rocksalt NbC(0 0 1) surface [Fm-3m, #225], thickness t = 9.0 Å by DFT (PBE) => mean nearest-neighbor separation 2.144 Å, film thickness t from the outermost nuclear positions 6.799 Å, shortest interatomic distance 2.048 Å
FePTe3 [R-3, #148], freestanding sheet, 2-layer slab by rev-vdW-DF2 (remark: doubtful) => mean nearest-neighbor separation 2.477 Å, z_max − z_min of the atomic positions 8.815 Å, mean layer spacing 5.883 Å